{"compound": "Co2AuCuSn4", "space_group": "P-3m1", "method": "PBEsol", "enthalpy of formation [eV per atom]": -0.13}
{"compound": "LaIr2Sn2", "space_group": "I4/mmm", "method": "rev-vdW-DF2", "enthalpy of formation [eV per atom]": -0.28}
{"compound": "InGaSSe", "space_group": "P3m1", "method": "RPA@r²SCAN", "remark": "doubtful: it includes the strain energy of another functional's geometry", "enthalpy of formation [eV per atom]": -0.67}
{"compound": "Sr2Ca3Ni2", "space_group": "C2/m", "method": "LDA", "enthalpy of formation [eV per atom]": 0.00}
{"compound": "KGa6", "space_group": "Pm-3m", "method": "LDA", "enthalpy of formation [eV per atom]": 0.10}
{"compound": "Ta2VWC3", "space_group": "Cm", "method": "LAK", "remark": "doubtful: it includes the strain energy of another functional's geometry", "enthalpy of formation [eV per atom]": -0.49}
{"compound": "Ta6SiC2", "space_group": "P-6", "method": "PBEsol", "enthalpy of formation [eV per atom]": -0.22}
{"compound": "Co4Rh", "space_group": "I4/m", "method": "RPA@PBEsol", "remark": "doubtful: it includes the strain energy of another functional's geometry", "enthalpy of formation [eV per atom]": -0.01}
{"compound": "Pb5SnS6", "space_group": "C2/m", "method": "WC", "enthalpy of formation [eV per atom]": -0.61}
{"compound": "In5N3As2", "space_group": "R3m", "method": "r2SCAN", "enthalpy of formation [eV per atom]": 0.00}
{"compound": "Zn3MgS4", "space_group": "Cmmm", "method": "HSE06", "enthalpy of formation [eV per atom]": -0.85}
{"compound": "HfZr2GeO8", "space_group": "Cmmm", "method": "PBEsol", "enthalpy of formation [eV per atom]": -3.04}
{"compound": "Ni5CuSb2", "space_group": "R3m", "system": "R3m-type order, 75% pairs of dissimilar atoms", "method": "MACE-MPA-0 (machine-learned potential)", "enthalpy of formation [eV per atom]": -0.05}
{"compound": "Na3SbO4", "space_group": "P-43n", "experiment": "Na3SbO4 (phase not stated): formation enthalpy -346.4 kcal/mol", "method": "PBEsol", "enthalpy of formation [eV per atom]": -1.55}
{"compound": "Mn3Pt", "space_group": "Pm-3m", "method": "PBEsol", "remark": "not the ground state", "enthalpy of formation [eV per atom]": -0.06}
{"compound": "Hf2VC2N", "space_group": "Imm2", "method": "MS-PBEl", "remark": "doubtful: it includes the strain energy of another functional's geometry", "enthalpy of formation [eV per atom]": -0.97}
{"compound": "SrCoHgGa2", "space_group": "P4/mmm", "method": "PBEsol", "enthalpy of formation [eV per atom]": -0.32}
{"compound": "Ba5P2OSe", "space_group": "P4/mmm", "method": "revTPSS", "remark": "doubtful: it includes the strain energy of another functional's geometry", "enthalpy of formation [eV per atom]": -1.61}
{"compound": "Ta3PbC", "space_group": "Cmcm", "method": "SOGGA11", "enthalpy of formation [eV per atom]": -0.30}
{"compound": "Sr2SnCl8", "space_group": "C2/m", "method": "r2SCAN", "enthalpy of formation [eV per atom]": -2.01}
{"compound": "Ga4PAsBiSb", "space_group": "Pm", "method": "PBEsol", "enthalpy of formation [eV per atom]": -0.12}
{"compound": "MgCd3Nb4Bi4", "space_group": "Amm2", "method": "PBEsol", "enthalpy of formation [eV per atom]": 0.05}
{"compound": "Hf4Se3S", "space_group": "C2", "method": "PET-OMat-S (machine-learned potential)", "enthalpy of formation [eV per atom]": -1.18}
{"compound": "BaGa2HfO6", "space_group": "R-3", "method": "HSE06", "enthalpy of formation [eV per atom]": -2.67}